{"formula": "HCl adsorbed on silanol-terminated α-cristobalite SiO2(101), 4.9 single (non-geminal) silanols per nm²", "case": "molecular adsorption, coverage 0.61 nm⁻²", "xc": "r²SCAN+rVV10", "remark": "this method missed its lab check", "adsorbate binding energy Eb (more negative = stronger binding) [eV]": -0.43}
{"formula": "N,N'-diisopropyl-N'',N''-dimethylguanidine adsorbed on hydroxylated α-Al2O3(0001), with 15.3 bridging OH per nm²", "case": "molecular adsorption, coverage 0.73 nm⁻²", "xc": "r²SCAN+rVV10", "remark": "not checked against measurements", "adsorbate binding energy Eb (more negative = stronger binding) [eV]": -1.00}
{"formula": "NH3 on Si(100)-(2×1) where every dimer carries one OH on one atom and one H on the other, the OH always on the same side of the row", "case": "molecular adsorption, coverage 0.85 nm⁻²", "xc": "CCSD(T)-corrected RPA+rSE//r²SCAN+rVV10", "remark": "not checked against measurements", "adsorbate binding energy Eb (more negative = stronger binding) [eV]": -0.65}